amorphous Al65Ta35 oxide | r²SCAN+rVV10 (remark: a learned potential made the glass; this method failed its lab check; its conductivities tend to be low) | Allen-Feldman thermal conductivity (600 K): 1.03 W/(m K)
Se-S-Ge glass (33 at.% S and 28 at.% Ge, balance Se) | r²SCAN+rVV10 (remark: a learned potential made the glass; this method failed its lab check; its conductivities tend to be low) | Allen-Feldman thermal conductivity (600 K): 0.145 W/(m K)